Calculated properties

At the ωB97M-V/C-PCM//B3LYP-D4 level, the aqueous cleavage of the Ge-F bond of Ge(OH)3-F by H2O2 (keeping its O-O bond) (microsolvated by 3 extra waters, 1 mol/L etchant, associative route) (remark: this method missed its lab check; in ωB97M-V/SMD it lies below a neighboring minimum, so is no barrier from that side) shows a ΔG of TS2 vs. separated reactants (H transfer, 25 °C) of 25.9 kJ mol⁻¹.
According to ωB97M-V/SMD//B3LYP-D4, Ge–Si bond oxidation in Ge(SiH3)3-SiH3 (SiGe model cluster) by aqueous HO2⁻ (stepwise oxidation mechanism, 3 additional explicit waters, etchant concentration 1 mol/L) (remark: this method missed its lab check; no saddle was found, so a constrained structure stands in for it) has a Gibbs free energy change ΔG on going from the separated reactants to the second TS (Ge–Si scission) at 25 °C of 2.2 kJ mol⁻¹.
According to LC-ωPBE-D3(BJ)/SMD//B3LYP-D4, hydrolytic cleavage of the silicon–oxygen bond of the SiO2 model compound SiF3-OSiH3 facilitated by aqueous H2SO4 (associative reaction path, 1 M etchant as a preformed complex, 3 added explicit waters) (remark: this method missed its lab check; in ωB97M-V/SMD it lies below a neighboring minimum, so is no barrier from that side) has a ΔG of TS2 vs. separated reactants (H transfer, 25 °C) of 29.3 kJ mol⁻¹.
According to PBE0-D3(BJ)/SMD//B3LYP-D4, the aqueous cleavage of the Si-N bond of Si(NH2)2F-NHSiH3 (a cluster model of silicon nitride) by H2O2 (keeping its O-O bond) (3 further explicit waters, etchant at 1 mol/L, associative path) (remark: this method missed its lab check; in ωB97M-V/SMD it lies below a neighboring minimum, so is no barrier from that side; a structure keeps a stray imaginary mode) has a ΔG of TS2 vs. separated reactants (H transfer, 25 °C) of 37.6 kJ mol⁻¹.
According to ωB97M-V/SMD//B3LYP-D4, the aqueous cleavage of the Si-N bond of Si(NH2)2(OH)-NHSiH3 (a cluster model of silicon nitride) by NH2OH (by its O) (3 further explicit waters, etchant at 1 mol/L, associative path) (remark: this method missed its lab check; in ωB97M-V/SMD it lies below a neighboring minimum, so is no barrier from that side) has a ΔG of TS2 vs. separated reactants (H transfer, 25 °C) of 20.1 kJ mol⁻¹.
According to LC-ωPBE-D3(BJ)/SMD//B3LYP-D4, the aqueous cleavage of the Si-O bond of Si(OH)3-OGa(OH)2(H2O) (a cluster model of a silicate of Ga) by H3PO4 (3 further explicit waters, etchant at 1 mol/L, associative path) (remark: this method missed its lab check; in ωB97M-V/SMD it lies below a neighboring minimum, so is no barrier from that side; includes the metal's uptake of water; the metal may hold too few waters; forms with a further bridge, which can be much lower, were left out) has a Gibbs free energy change ΔG on going from the separated reactants to the second TS (Si–O scission) at 25 °C of 30.6 kJ mol⁻¹.
At the ωB97M-V/C-PCM//B3LYP-D4 level, the aqueous cleavage of the Si-O bond of Si(OSiH3)3-OH (a cluster model of SiO2) by HF with H3PO4 (3 further explicit waters, etchant at 1 mol/L, its parts already together, associative path) (remark: this method missed its lab check; in ωB97M-V/SMD it lies below a neighboring minimum, so is no barrier from that side) shows a ΔG of TS2 vs. separated reactants (H transfer, 25 °C) of 40.4 kJ mol⁻¹ and a Gibbs free energy change at 25 °C from the separated reactants to the third transition state (2 H transfers) of 41.0 kJ mol⁻¹.
According to ωB97M-V/SMD//B3LYP-D4, the aqueous cleavage of the Si-Ge bond of SiH(GeH3)(SiH3)-GeH3 (a cluster model of SiGe) by F⁻ (3 further explicit waters, etchant at 1 mol/L, associative path) (remark: this method missed its lab check; no saddle was found, so a constrained structure stands in for it) has a Gibbs free energy change ΔG on going from the separated reactants to the second TS (Si–Ge scission) at 25 °C of 78.8 kJ mol⁻¹.
At the ωB97M-V/SMD//B3LYP-D4 level, the aqueous cleavage of the Si-N bond of Si(NH2)2(OH)-NHSiH3 (a cluster model of silicon nitride) by water (helped by NH3) (3 further explicit waters, etchant at 1 mol/L, associative path) (remark: this method missed its lab check; in ωB97M-V/SMD it lies below a neighboring minimum, so is no barrier from that side) shows a ΔG of TS2 vs. separated reactants (H transfer, 25 °C) of 51.8 kJ mol⁻¹ and a ΔG(isolated reactants → H-transfer TS4) at 25 °C of 34.9 kJ mol⁻¹.
At the DLPNO-CCSD(T)/CBS//B3LYP-D4 plus ωB97M-V/SMD solvation level, F⁻-induced Ge–O bond scission of Ge(OH)3-OH in water (microsolvated by 3 extra waters, 1 mol/L etchant, associative route) (remark: this method missed its lab check; in ωB97M-V/SMD it lies below a neighboring minimum, so is no barrier from that side) shows a Gibbs free energy change from the isolated reactants to the second transition state (involving 2 H transfers) at 25 °C of 82.4 kJ mol⁻¹.
At the PBE0-D3(BJ)/SMD//B3LYP-D4 level, HF-mediated Si–N bond cleavage in the SiF3-NH2 cluster model of SiN_x in water (microsolvated by 3 extra waters, 1 mol/L etchant, associative route) (remark: this method missed its lab check; in ωB97M-V/SMD it lies below a neighboring minimum, so is no barrier from that side) shows a ΔG of TS2 vs. separated reactants (H transfer, 25 °C) of -15.8 kJ mol⁻¹.
According to LC-ωPBE-D3(BJ)/SMD//B3LYP-D4, the aqueous GeCl(OH)2-OGeH3 + HCl reaction (Ge–O cleavage, GeO2 cluster model) (associative reaction path, 1 M etchant as a preformed complex, 3 added explicit waters) (remark: this method missed its lab check; in ωB97M-V/SMD it lies below a neighboring minimum, so is no barrier from that side) has a ΔG of TS2 vs. separated reactants (H transfer, 25 °C) of 25.2 kJ mol⁻¹.
At the ωB97M-V/SMD//B3LYP-D4 level, Nb–N bond cleavage in NbO(OH)2-NHNbO(OH)2 (a cluster model of an oxidized niobium nitride surface) by HCl in aqueous solution (3 extra explicit H2O, [preassociated etchant] = 1 M, via initial coordination of the entering group to the metal) (remark: this method missed its lab check; no saddle was found, so a constrained structure stands in for it; includes the metal's uptake of water; the metal may hold too few waters; forms with a further bridge, which can be much lower, were left out) shows a Gibbs free energy change ΔG on going from the separated reactants to the second TS (Nb–N scission) at 25 °C of -59.0 kJ mol⁻¹.
At the r²SCAN-D4/SMD//B3LYP-D4 level, Si-O bond breaking by HF in the water-solvated Si(CH3)2(OH)-OH cluster model of a low-permittivity organosilicate (microsolvated by 3 extra waters, 1 mol/L etchant, associative route) (remark: this method missed its lab check; in ωB97M-V/SMD it lies below a neighboring minimum, so is no barrier from that side) shows a ΔG‡ of TS2 (Si–O scission with 2 H transfers, 25 °C) measured from the separated reactants of 67.9 kJ mol⁻¹.
At the r²SCAN-D4/SMD//B3LYP-D4 level, the aqueous Si(NH2)3-NHSi(CH3)3 + H3PO4 reaction (Si–N cleavage, SiCN cluster model) (microsolvated by 3 extra waters, 1 mol/L etchant, associative route) (remark: this method missed its lab check; in ωB97M-V/SMD it lies below a neighboring minimum, so is no barrier from that side) shows a Gibbs free energy change from the isolated reactants to the second transition state (involving 2 H transfers) at 25 °C of -32.7 kJ mol⁻¹ and a G_rel of the 3rd TS (H transfer, T = 25 °C, zero at separated reactants) of -67.7 kJ mol⁻¹.
According to LC-ωPBE-D3(BJ)/SMD//B3LYP-D4, the aqueous cleavage of the Si-O bond of Si(OH)-O at a bridgehead of the cage Si(OSiH2O)3SiH (a cluster model of SiO2) by HF (3 further explicit waters, etchant at 1 mol/L, associative path) (remark: this method missed its lab check; in ωB97M-V/SMD it lies below a neighboring minimum, so is no barrier from that side) has a free-energy change from the separated reactants to the second transition state (Si–O bond scission accompanied by hydrogen transfer) at 25 °C of 45.4 kJ mol⁻¹.